First-principles data

Task: estimate the DFT (PBEsol) result for a neutral vacant copper site (Va_{Cu}) (next to 2 O) in Cu8O3S in P-42m (24-atom supercell) (remark: doubtful).
Answer: net spin moment of the cell 0.041 μB and largest spin moment on one atom 0.005 μB

Task: estimate the HSE06 hybrid DFT result for indium at the magnesium position (In_{Mg}) in wurtzite magnesium telluride (substitution level 1/18) (remark: doubtful).
Answer: net spin moment of the cell 1 μB

Task: estimate the DFT (PBEsol) result for a neutral O vacancy (site 1 of 3) in Ta2O5 in Cmmm (under -1% of biaxial strain in the (001) plane, 28-atom cell) (remark: doubtful: the moment doesn't fit the electron count, so bands are partly filled on this k-mesh).
Answer: net spin moment of the cell 1.186 μB and largest spin moment on one atom 0.255 μB

Task: estimate the rev-vdW-DF2 result for chlorine at the sulfur position (Cl_{S}) (site 3 of 4) in ordered In0.25Ga0.75S in P3m1 (substitution level 1/16) (remark: doubtful: the moment doesn't fit the electron count, so bands are partly filled on this k-mesh).
Answer: net spin moment of the cell 0.556 μB and largest spin moment on one atom 0.069 μB

Task: estimate the r2SCAN+D3(BJ) result for a neutral hydrogen interstitial defect (H_{i}) in K6Si2O7 in P2_1/c (30-atom supercell).
Answer: net spin moment of the cell 1 μB and largest spin moment on one atom 0.075 μB

Task: estimate the PBE+D3(BJ) result for In substituting for Cd in α-CdSO4 in Pmn21 (1 in 4) (remark: doubtful).
Answer: net spin moment of the cell 0.330 μB and largest spin moment on one atom 0.258 μB

Task: estimate the DFT (PBEsol) result for Mn substituting for Cd in cinnabar CdTe in P3121 (16.7% Mn).
Answer: net spin moment of the cell 4.991 μB and largest spin moment on one atom 4.235 μB

Task: estimate the DFT (PBEsol) result for sodium at the magnesium position (Na_{Mg}) (site 1 of 2) in dimagnesium silicate in P-3m1 (12.5% Na doping).
Answer: net spin moment of the cell 1 μB and largest spin moment on one atom 0.117 μB

Q: What does DFT (PBE) give for a neutral vacant silicon site (Va_{Si}) in willemite-II trisilicon tetranitride in I-43d (28-atom supercell)?
A: The net spin moment of the cell is 4 μB and the largest spin moment on one atom is 0.578 μB.

Q: What does r2SCAN meta-GGA give for Ga substituting for Ge in SrTiGeO5 in P21/c (1 in 4)?
A: The net spin moment of the cell is 1 μB and the largest spin moment on one atom is 0.271 μB.

Task: estimate the PBE+D3 result for selenium at the chlorine position (Se_{Cl}) in Bi2LuO4Cl in P4/mmm (substitution level 1/4) (remark: doubtful: the moment doesn't fit the electron count, so bands are partly filled on this k-mesh).
Answer: net spin moment of the cell 0.847 μB and largest spin moment on one atom 0.466 μB

Task: estimate the rev-vdW-DF2 result for iodine at the sulfur position (I_{S}) in Mo3WS2Te6 in P-6m2 (substitution level 1/6) (remark: doubtful).
Answer: net spin moment of the cell 0.322 μB and largest spin moment on one atom 0.067 μB

Task: estimate the DFT-LDA result for germanium at the phosphorus position (Ge_{P}) in lithium hexafluorophosphate in R-3 (biaxially strained by +3% in the ordered crystal's own (0001) plane, 1 out of 4).
Answer: net spin moment of the cell 0.999 μB and largest spin moment on one atom 0.085 μB

Q: What does DFT-LDA give for a neutral vacant nickel site (Va_{Ni}) in O1-nickel(IV) oxide in P-3m1 (-0.5% biaxial strain in the (0001) plane, 27-atom supercell)?
A: The net spin moment of the cell is 4 μB and the largest spin moment on one atom is 0.595 μB.

Q: What does TPSS give for Ta substituting for Zr in ZrSe2 in P21/c (12.5% Ta) (remark: doubtful: the moment doesn't fit the electron count, so bands are partly filled on this k-mesh)?
A: The net spin moment of the cell is 0.764 μB and the largest spin moment on one atom is 0.416 μB.

Q: What does DFT (PBEsol) give for iron at the zinc position (Fe_{Zn}) (site 2 of 3) in ordered Mg0.25Zn0.75O in P3m1 (substitution level 1/12) (remark: doubtful: the moment doesn't fit the electron count, so bands are partly filled on this k-mesh)?
A: The net spin moment of the cell is 4.389 μB and the largest spin moment on one atom is 3.647 μB.